Computed values

tetragonal intermetallic PdGaAl (space group I4mm) was studied in DFT-LDA (remark: doubtful: it includes the strain energy of another functional's geometry), where its formation energy from the elements equals -0.55 eV per atom. cubic intermetallic Fe5Al8 (space group I-43m) was studied in SCAN+rVV10 (remark: doubtful: it includes the strain energy of another functional's geometry), where its formation energy from the elements equals -0.29 eV per atom. Within vdW-DF2, tetragonal zirconium palladium arsenide ZrPd7As2 (space group I4/mmm) (remark: doubtful: it includes the strain energy of another functional's geometry) is found to have a formation energy from the elements of -0.32 eV per atom. monoclinic MgBeCd4Zn2Te8 (space group Cm) was studied in MACE-MPA-0 (machine-learned potential), where its formation energy from the elements equals -0.49 eV per atom. tetragonal intermetallic BaAg3In (space group I4mm) was studied in SCAN+rVV10 (remark: doubtful: it includes the strain energy of another functional's geometry), where its formation energy from the elements equals -0.25 eV per atom. monoclinic intermetallic Sc3Au2Al4 (space group C2/m) was studied in MACE-MPA-0 (machine-learned potential), where its formation energy from the elements equals -0.64 eV per atom. Within rev-vdW-DF2, monoclinic molybdenum rhenium sulfide MoReS4 (space group Pc) is found to have a formation energy from the elements of -0.73 eV per atom. monoclinic Sr2AgPdNi2Au6 (space group C2) was studied in BEEF-vdW (remark: doubtful: it includes the strain energy of another functional's geometry), where its formation energy from the elements equals -0.34 eV per atom.